DFT results

| compound | symmetry | functional | result |
|---|---|---|---|
| UCa2Na2S6 | C2/m | DFT-HSE06 | computed smallest direct band-gap energy E_g,dir 2.42 eV; bandgap calculated with spin–orbit coupling (SOC) 2.24 eV; computed min. direct gap (incl. SOC) 2.26 eV |
| Pd2As2O7 | C2/m | DFT-HSE06 | computed smallest direct band-gap energy E_g,dir 2.64 eV; bandgap calculated with spin–orbit coupling (SOC) 2.63 eV |
| Sc6As2Te3Se | C2/m | DFT-HSE06 | computed energy band gap 0.0 eV |
| ZrTeS | C2/m | r2SCAN+rVV10 | interband ε_2 at 0.5 eV 0.33; interband ε_2 at 0.75 eV 2.1; interband ε_2 at 1 eV 3.9; interband ε_2 at 1.25 eV 8.7; interband ε_2 at 1.5 eV 17; interband ε_2 at 2 eV 15 |